Simulation summary

With PBEsol on r2SCAN geometries, we obtain for a substitutional manganese dopant in Re (rhenium) (space group P63/mmc) a magnetic moment of Mn of 1.00 μB. With optB86b-vdW on r2SCAN geometries, we obtain for manganese in an interstitial position in V2AlC (vanadium aluminum carbide) (space group P63/mmc) a magnetic moment of Mn of 0.92 μB. With optB86b-vdW on r2SCAN geometries, we obtain for manganese diffusion by exchange with a vacancy in ScAl (space group Pm-3m) (Al-site substitutional–vacancy pair, vacancy also on the Al site) a magnetic moment of Mn (in the lowest state) of 0 μB. With PBEsol on r2SCAN geometries, we obtain for manganese incorporated on the nitrogen sublattice in Ta5N6 (space group P63/mcm) (remark: a structure wasn't relaxed in its final electronic state) a magnetic moment of Mn of 0 μB. Calculations on the Mn-Ru pair (Mn on Cu's site and Ru on Cu's site) in Cu (space group Fm-3m) (108-site supercell, 2.50 Å apart, on lattice sites 2.53 Å apart, sharing 4 host neighbours) with r²SCAN yield a magnetic moment of Mn of 3.80 μB and a magnetic moment of Ru of 0.02 μB. With PBEsol, we obtain for the solute Mn on the (111) surface of Rh (rhodium) (space group Fm-3m) ((332) vicinal, no reconstruction, step B (close-packed, triangular microfacet), 12.3 Å terraces, Mn_ad on the terrace (fcc hollow), 1 Mn/8.0 Å of step) a magnetic moment of Mn of 4.0 μB.